DFT results

NaAcGeSe₄ [P2₁, No. 4] was studied in r2SCAN, where its volume per atom equals 31 Å³/atom.
Rb₂SBr₆ [Fm3̄m, No. 225] was studied in r2SCAN+rVV10 with independent particles and r2SCAN+rVV10's gap, where absorption reaches 1 per μm (remark: by direct transitions alone, 0.39 eV above the indirect gap), where its absorption onset (α = 1 μm⁻¹) equals 1.86 eV.